{"compound": "triclinic Bi2SnSe5 (bismuth tin selenide)", "space_group": "P1", "method": "r2SCAN+D3(BJ)", "lowest optical phonon at the zone centre (negative if imaginary) [cm⁻¹]": 31.94, "mean electronic relative permittivity": 7.628, "long-wavelength refractive index (mean over directions)": 2.762}
{"compound": "cubic Pd3Al intermetallic", "space_group": "Pm-3m", "method": "GGA-PBEsol", "lowest optical phonon at the zone centre (negative if imaginary) [cm⁻¹]": 129.0}